First-principles data

* BeZn₂S₃ (Imm2), Al substituting for Be (Al_Be), 1/5 substitution: r²SCAN computed largest spacing between adjacent energy levels near the Fermi level 3.379 eV, computed energy gap between occupied and unoccupied states 0.000 eV
* Hg₂SiS₄ (I-42m), (101) face, 5.0 Å thick: HSE06 E_vac − E_VBM 6.97 eV
* SrCu₇O₁₂ (Im-3), F substituting for O (F_O), 1/24 substitution: HSE06 (remark: doubtful: the cells may differ in a second way, such as a distortion that only some of them made, so their differences needn't come from the stated change) near-Fermi-level density of states (DOS, window half-width ≈ 0.4 eV) 0.108 states/eV per atom
* Ru₃CuAl₆ (Amm2), neutral Al on the Ru site (Al_Ru) (next to 9 Al, 4 Cu and 1 Ru), 30-atom supercell, referenced to the pure elements: MACE-MPA-0 (machine-learned potential) ΔEf 1.79 eV
* NaCl-type GaTe, (110) face, 8.2 Å thick: TASK (remark: doubtful) WF 4.54 eV
* SrPd₂GaSn (P4/nmm), neutral missing Sn atom (v_Sn), 30-atom supercell: MS0 near-Fermi-level density of states (DOS, window half-width ≈ 0.4 eV) 0.502 states/eV per atom
* PuBi (Fm-3m), (110) surface, 11.1 Å film: PBEsol (remark: not the ground state) WF 3.71 eV
* LaAl₂Ge₂ (P-3m1), (11-20) face, 6.4 Å thick: PBEsol near-Fermi-level density of states (DOS, window half-width ≈ 0.2 eV) 0.337 states/eV per atom
* Pb₃O₄ (Pbam), Sc substituting for Pb (Sc_Pb) (site 2 of 2), 1/12 substitution: HSE06 computed largest spacing between adjacent energy levels near the Fermi level 1.423 eV, computed energy gap between occupied and unoccupied states 0.000 eV; vs measured: undoped Pb3O4 (red lead, P42/mbc): band gap = 2.14 eV
* BaIr₂Ga₉ (P6/mmm), neutral Ba on the Ir site (Ba_Ir), 24-atom supercell: HSE06 near-Fermi-level density of states (DOS, window half-width ≈ 0.4 eV) 0.300 states/eV per atom
* GaAl₇As₈ (Amm2), neutral missing Al atom (v_Al) (site 2 of 4), 64-atom supercell: PBEsol+SOC (remark: doubtful: the moment doesn't fit the electron count, so bands are partly filled on this k-mesh) net spin magnetisation per cell 1.946 μB, maximum local spin moment 0.183 μB, max. abs. orbital moment on a single atom 0.002 μB
* Cs₄CuBr₃ (Cmmm): r²SCAN bulk elastic modulus 10 GPa
* BaTlSb (P6₃mc), (10-10) face, 12.6 Å thick: HSE06 computed Eg (direct) 0.756 eV
* ZrV₃C₄ (R-3m): PET-MAD-S 1.6 (machine-learned potential) bulk elastic modulus 238 GPa
* Hf₂AsP (R3m), (11-20) face, 9.1 Å thick: HSE06 (remark: doubtful: it includes the strain energy of another functional's geometry) E_surf 1.88 J/m^2
* CaZnP (C2/m): PBEsol+D3(BJ) orientationally averaged effective hole mass (harmonic average) 1.073 m0
* chalcopyrite MgSiAs₂, Lu substituting for Mg (Lu_Mg), 1/16 substitution: optB88-vdW (remark: doubtful: it includes the strain energy of another functional's geometry) substitutional energy 0.77 eV
* CaRh₂GaGe (P4/nmm), (100) face, 8.3 Å thick: r²SCAN WF 3.95 eV
* HfTiNbN3 (P3m1), (11-20) surface, 9.3 Å film: HSE06 (remark: doubtful: it includes the strain energy of another functional's geometry) E_surf 2.46 J/m^2
* YbNi₂Si₂ (I4/mmm), Ag substituting for Ni (Ag_Ni), 1/10 substitution: BEEF-vdW near-Fermi-level density of states (DOS, window half-width ≈ 0.4 eV) 0.595 states/eV per atom
* KTaO₃ (R-3), (11-20) face, 10.9 Å thick: HSE06 average distance from each atom to its closest neighbor 2.060 Å, slab thickness between the outermost nuclei 10.60 Å, separation of the closest pair of atoms 1.784 Å
* Hf₂N (Pnnm), (010) face, 10.9 Å thick: HSE06 (remark: doubtful: it includes the strain energy of another functional's geometry) E_surf 2.65 J/m^2
* NbOBrI₂ (C2), neutral missing I atom (v_I) (site 1 of 2), 30-atom supercell: PBE0 (remark: doubtful) computed largest spacing between adjacent energy levels near the Fermi level 1.704 eV
* Sc₃TiNiPd₃ (C2/c): PBEsol V/N 16.4 Å³/atom